Calculated properties

Formula & Symmetry & Case & Functional & Result \\
\hline
CdZn2O3 & I-4m2 & - & PBE & cell parameter a 3.373 Å; lattice parameter c 14.56 Å; ρ 5.839 g/cm³; avg. NN distance rNN 2.047 Å \\
Cu2SO4 & - & 2D sheet & BLYP & E_vac − E_VBM 5.4 eV \\